First-principles data

formula & case & method & remark & 0 K thermochemical threshold energy [eV] \\
\hline
gas-phase dissociative ionization e⁻ + ZrF2(NMe2)2 → ZrF2(NMe2)⁺ + NMe2 + 2 e⁻ & - & ωB97M-V//ωB97X-D3(BJ) & not checked against measurements & 10.40 \\
gas-phase dissociative ionization e⁻ + In(MeCp)Me2 → In(MeCp)Me + CH3⁺ + 2 e⁻ & - & r2SCAN-D4//ωB97X-D3(BJ) & not checked against measurements & 12.37 \\
the gas-phase dissociative ionization e⁻ + BH2(OEt) → BH2 + OEt⁺ (rearranged) + 2 e⁻ & - & ωB97M-V//ωB97X-D3(BJ) & not checked against measurements & 12.27 \\
gas-phase dissociative ionization e⁻ + InMe2(OSiH3) → InMe(OSiH3)⁺ + CH3 + 2 e⁻ & - & CCSD(T)//ωB97X-D3(BJ) & not checked against measurements & 9.42 \\
gas-phase dissociative electron attachment e⁻ + SiF2(NEtMe) → SiF2 + NEtMe⁻ & - & r2SCAN-D4//ωB97X-D3(BJ) & not checked against measurements & 1.64 \\
gas-phase dissociative ionization e⁻ + BF3(OMe2) → BF2(OMe2) + F⁺ + 2 e⁻ & - & PBE0-D3(BJ)//ωB97X-D3(BJ) & not checked against measurements & 24.62 \\
the gas-phase dissociative electron attachment e⁻ + Ir(NMe2)3 → Ir(NMe2)2⁻ + NMe2 & - & ωB97M-V//ωB97X-D3(BJ) & not checked against measurements & 1.85 \\
gas-phase reaction e + B(CF3) → B⁺ + CF3 + 2e & - & r2SCAN-D4//ωB97X-D3(BJ) & not checked against measurements & 11.81 \\
gas-phase dissociative electron attachment e⁻ + TaCpCl4 → TaCpCl3⁻ + Cl & - & r2SCAN-D4//ωB97X-D3(BJ) & not checked against measurements; a ground state's spin is unsure & 2.04 \\
gas-phase dissociative ionization e⁻ + SiMe(SH) → SiMe + SH⁺ + 2 e⁻ & - & PBE0-D3(BJ)//ωB97X-D3(BJ) & not checked against measurements & 14.13 \\
the gas-phase dissociative ionization e⁻ + BH2(NH2) → BH2⁺ + NH2 + 2 e⁻ & - & ωB97M-V//ωB97X-D3(BJ) & not checked against measurements & 14.27 \\
gas-phase dissociative ionization e⁻ + P(NMe2)2 → P(NMe2)⁺ + NMe2 + 2 e⁻ & - & ωB97M-V//ωB97X-D3(BJ) & not checked against measurements & 9.60 \\
gas-phase dissociative ionization e⁻ + n-C4H10 → nPr + CH3⁺ + 2 e⁻ & parent molecule: butane & ωB97M-V//ωB97X-D3(BJ) & - & 13.51 \\
Br⁺ fragment ion production via e⁻ + SnF2Br → SnF2 + Br⁺ + 2e⁻ in the gas phase & - & B2GP-PLYP-D3(BJ)//ωB97X-D3(BJ) & not checked against measurements & 12.68 \\
gas-phase reaction e + Ga(OAc) → Ga⁺ + OAc + 2e & - & B2GP-PLYP-D3(BJ)//ωB97X-D3(BJ) & not checked against measurements & 10.66 \\
gas-phase dissociative ionization e⁻ + PH2(OSiMe3) → PH2 + OSiMe3⁺ (rearranged) + 2 e⁻ & - & B2GP-PLYP-D3(BJ)//ωB97X-D3(BJ) & not checked against measurements & 9.87 \\
gas-phase dissociative electron attachment e⁻ + HfEtCl2 → HfEtCl⁻ + Cl & - & PBE0-D3(BJ)//ωB97X-D3(BJ) & not checked against measurements & 4.49 \\
the gas-phase dissociative ionization e⁻ + BCl2(OEt) → BCl2⁺ + OEt + 2 e⁻ & - & B2GP-PLYP-D3(BJ)//ωB97X-D3(BJ) & not checked against measurements; a structure keeps a stray imaginary mode & 13.11 \\
the gas-phase dissociative electron attachment e⁻ + SiH3(nPr) → SiH2(nPr) + H⁻ & - & CCSD(T)//ωB97X-D3(BJ) & not checked against measurements & 3.21 \\
dissociative electron ionisation of isolated Co(SiCl3)(CO)3 (products: Co(SiCl3)(CO)2, CO⁺, 2 e⁻) & - & r2SCAN-D4//ωB97X-D3(BJ) & not checked against measurements; the double hybrid and the other functionals disagree; a ground state's spin is unsure & 15.93 \\
gas-phase dissociative ionization e⁻ + Sn(OMe)2 → Sn(OMe)⁺ + OCH3 + 2 e⁻ & - & PBE0-D3(BJ)//ωB97X-D3(BJ) & not checked against measurements & 9.79 \\
gas-phase dissociative ionization e⁻ + MoO(OMe) → MoO⁺ + OCH3 + 2 e⁻ & - & ωB97M-V//ωB97X-D3(BJ) & not checked against measurements; a ground state's spin is unsure & 11.99 \\
the gas-phase ion-pair formation e⁻ + SO(OH) → SO⁺ + OH⁻ + e⁻ & - & r2SCAN-D4//ωB97X-D3(BJ) & not checked against measurements & 11.78 \\
gas-phase dissociative ionization e⁻ + Zr(OtBu)2 → Zr(OtBu) + OtBu⁺ (rearranged) + 2 e⁻ & - & ωB97M-V//ωB97X-D3(BJ) & not checked against measurements; spin-contaminated & 10.83 \\
the gas-phase ion-pair formation e⁻ + TaCl3(OiPr) → TaCl3⁻ + OiPr⁺ (rearranged) + e⁻ & - & B2GP-PLYP-D3(BJ)//ωB97X-D3(BJ) & not checked against measurements; a ground state's spin is unsure & 9.15 \\
gas-phase dissociative electron attachment e⁻ + Ru(C6H6)(chd) → Ru(C6H6)⁻ + chd & chd: 1,3-cyclohexadiene & ωB97M-V//ωB97X-D3(BJ) & not checked against measurements & 3.12 \\
dissociative electron attachment to gas-phase GeOCl2 yielding GeOCl⁻ + Cl & - & ωB97M-V//ωB97X-D3(BJ) & not checked against measurements & -0.25 \\
gas-phase dissociative ionization e⁻ + ZnEt(NH2) → Zn(NH2) + C2H5⁺ + 2 e⁻ & - & PBE0-D3(BJ)//ωB97X-D3(BJ) & not checked against measurements & 11.01 \\
electron-impact dissociative attachment of SO2F gas forming SO2 and F⁻ & - & ωB97M-V//ωB97X-D3(BJ) & not checked against measurements & -1.56 \\
gas-phase dissociative ionization e⁻ + WCl5(OiPr) → WCl4(OiPr)⁺ + Cl + 2 e⁻ & - & r2SCAN-D4//ωB97X-D3(BJ) & not checked against measurements & 10.19 \\
gas-phase dissociative ionization e⁻ + RhCp(CO)(PF3) → RhCp(CO)⁺ + PF3 + 2 e⁻ & - & r2SCAN-D4//ωB97X-D3(BJ) & not checked against measurements & 9.38 \\
gas-phase dissociative ionization e⁻ + Si(NMe2) → Si + NMe2⁺ + 2 e⁻ & - & B2GP-PLYP-D3(BJ)//ωB97X-D3(BJ) & not checked against measurements; a ground state's spin is unsure; the ion is taken intact, though it has a lower isomer & 12.75 \\